First-principles data

[PET-OMat-S (machine-learned potential)] WFeZn₂ (P4/mmm, tetragonal): elastic constant C11 = 339.5 GPa, elastic constant C12 = 55.40 GPa, elastic constant C13 = 107.4 GPa, elastic constant C33 = 185.6 GPa, elastic constant C44 = 83.97 GPa
[MACE-MPA-0 (machine-learned potential)] Sb₂AlP₃ (P6̄m2, hexagonal): elastic constant C11 = 44.00 GPa, elastic constant C12 = 65.39 GPa, elastic constant C13 = 32.13 GPa, elastic constant C33 = 69.69 GPa, elastic constant C44 = 11.48 GPa
[EAM (force field)] AgCu₂Al (R3̄m, rhombohedral): elastic constant C11 = 136.1 GPa, elastic constant C12 = 85.31 GPa, elastic constant C13 = 63.61 GPa, elastic constant C33 = 125.7 GPa, elastic constant C44 = 2.43 GPa
[PBE+D3(BJ)] AgAsNF (R3m) (remark: doubtful: the cell is unstable against strain in DFT): elastic constant C11 = -277.4 GPa, elastic constant C12 = 488.6 GPa, elastic constant C13 = 65.78 GPa, elastic constant C33 = 138.3 GPa, elastic constant C44 = -826.3 GPa
[PET-MAD-S 1.6 (machine-learned potential)] HgZrNSb (P3m1, trigonal) (remark: doubtful: it relaxed to a cell whose proportions differ from the given one's by over 8%): elastic constant C11 = 56.68 GPa, elastic constant C12 = 20.56 GPa, elastic constant C13 = 43.56 GPa, elastic constant C33 = 99.02 GPa, elastic constant C44 = -3.13 GPa
[rev-vdW-DF2] InGaN₂ (R3̄m, rhombohedral): elastic constant C11 = 223.3 GPa, elastic constant C12 = 224.9 GPa, elastic constant C13 = 83.97 GPa, elastic constant C33 = 378.7 GPa, elastic constant C44 = 97.53 GPa
[PET-OMat-S (machine-learned potential)] Sn₂SbI (P3m1, trigonal): elastic constant C11 = 28.92 GPa, elastic constant C12 = 8.15 GPa, elastic constant C13 = 6.03 GPa, elastic constant C33 = 15.18 GPa, elastic constant C44 = -0.52 GPa
[PET-OMat-S (machine-learned potential)] Ge₅HfN₈ (I4̄, tetragonal): elastic constant C11 = 179.0 GPa, elastic constant C12 = 194.6 GPa, elastic constant C13 = 133.7 GPa, elastic constant C33 = 198.8 GPa, elastic constant C44 = 94.15 GPa
[PBEsol+D3(BJ)] Ca₂ZnAs₂ (I4/mmm, tetragonal) (remark: doubtful: the cell is unstable against strain in DFT): elastic constant C11 = 85.92 GPa, elastic constant C12 = 42.57 GPa, elastic constant C13 = 0.15 GPa, elastic constant C33 = 92.91 GPa, elastic constant C44 = -100.8 GPa
[PET-MAD-S 1.6 (machine-learned potential)] MoAl₂ (I4/mmm, tetragonal): elastic constant C11 = 119.1 GPa, elastic constant C12 = 191.1 GPa, elastic constant C13 = 115.0 GPa, elastic constant C33 = 205.3 GPa, elastic constant C44 = 127.4 GPa
[DFT-PBEsol] Ca2H3PO6 (P-62m) (remark: doubtful: the cell is unstable against strain in DFT): elastic constant C11 = 111.2 GPa, elastic constant C12 = 69.99 GPa, elastic constant C13 = 33.56 GPa, elastic constant C33 = 115.8 GPa, elastic constant C44 = -62.05 GPa
[DFT-PBEsol] Al₂InGaO₆ (P6̄m2, hexagonal): elastic constant C11 = 259.1 GPa, elastic constant C12 = 263.3 GPa, elastic constant C13 = 99.68 GPa, elastic constant C33 = 285.0 GPa, elastic constant C44 = 75.08 GPa
[DFT (LDA)] HgSn2 (Fm-3m): elastic constant C11 = 69.06 GPa, elastic constant C12 = 54.43 GPa, elastic constant C44 = -7.16 GPa
[MACE-MPA-0 (machine-learned potential)] Sr₂TiRuO₆ (I4/m, tetragonal): elastic constant C11 = 236.1 GPa, elastic constant C12 = 107.2 GPa, elastic constant C13 = 117.5 GPa, elastic constant C33 = 257.5 GPa, elastic constant C44 = -53.45 GPa
[MACE-MPA-0 (machine-learned potential)] NaCa₂Sb₃O₁₀ (P4/mmm, tetragonal) (remark: doubtful: the cell is unstable against strain in DFT): elastic constant C11 = 220.8 GPa, elastic constant C12 = 6.74 GPa, elastic constant C13 = 39.54 GPa, elastic constant C33 = 100.3 GPa, elastic constant C44 = -241.1 GPa
[SevenNet-l3i5 (machine-learned potential)] Cs₂CuCl₄ (I4/mmm, tetragonal): elastic constant C11 = 21.39 GPa, elastic constant C12 = 13.93 GPa, elastic constant C13 = 9.66 GPa, elastic constant C33 = 30.73 GPa, elastic constant C44 = 0.22 GPa